First-principles data

Crystal  Case  Method  Remark  Mean length of the S-Hf bonds to the surface [Å]  Mean Bader charge of a molecule's largest adsorbed fragment [e]  Change in the cell's dipole moment from the uninhibited surface (positive if its positive end points outward) [e Å]
OH-terminated amorphous HfO₂ (6.7 OH nm⁻²)  full inhibitor layer of diethyl disulfide (bound by Et2S2 → Et2S2*), 1.19 nm² cell, 0.8 molecules per nm²  r2SCAN+rVV10  one more molecule would fit; one patch of a glass that a learned potential made; this layer may not form  2.99  0.05  0.25